| Compound | Space group | Functional | Result |
|---|---|---|---|
| Mo2ZrC | Cmmm | PBEsol+DMFT | largest paramagnetic-state d-shell local moment at long times 0.113 μB; largest unscreened (instantaneous) d-shell local moment 1.753 μB; quasi-particle mass in units of the bare band mass 1.073 |
| WTi2 | I4/mmm | PBEsol+DMFT | largest paramagnetic-state d-shell local moment at long times 0.205 μB; largest unscreened (instantaneous) d-shell local moment 1.630 μB; quasi-particle mass in units of the bare band mass 1.157 |
| MnRb2Cl5Br | I4mm | PBEsol+DMFT | largest paramagnetic-state d-shell local moment at long times 3.280 μB; largest unscreened (instantaneous) d-shell local moment 3.489 μB |
| NiPtLa2B2N2 | P-4m2 | PBEsol+DMFT | largest paramagnetic-state d-shell local moment at long times 0.046 μB; largest unscreened (instantaneous) d-shell local moment 1.044 μB; quasi-particle mass in units of the bare band mass 1.079 |